DFT results

lithium nickel manganese oxide (Li2NiMnO4) (P2/m, #10), element: Li | r2SCAN+U | energy above rivals once emptied of Li: 162 meV per atom
Li2Ni3F12 (Cmm2), element: Li | DFT-r2SCAN | energy above rivals once emptied of Li: 56 meV per atom
Li3Co2(PO4)(P2O7) (P1, #1), element: Li | r2SCAN+U | energy above rivals once emptied of Li: 90 meV per atom
spinel LiCrGeO4 (Imma, #74), element: Li | DFT-r2SCAN | energy above rivals once emptied of Li: 241 meV per atom